LuAu4 (I4/m) by DFT (r2SCAN) => Lu-site V_zz -4.30 ×10²¹ V/m², (V_xx − V_yy)/V_zz at the Lu site 0.00, absolute value of the nuclear quadrupole coupling constant of lutetium 363 MHz, highest Lu NQR frequency 77.8 MHz
MgIrPtGa (F-43m) by DFT (r2SCAN) => formation enthalpy -0.62 eV per atom
Zr3Pd2CuAl3 (P-62m) by DFT (r2SCAN) => volume per atom 17.3 Å³ per atom
CuAgZn2 (P4/mmm) by DFT (r2SCAN) => optical dielectric constant (real part, 633 nm) -14, imaginary part of the dielectric function at 633 nm 3.1